First-principles data

Within rVV10, a two-dimensional structure of ZnBi$_2$F$_{12}$ in P$\bar{1}$, no. 2 (2 layers) is found to have a cleavage energy E$_{cl}$ of 0.31 J m-2.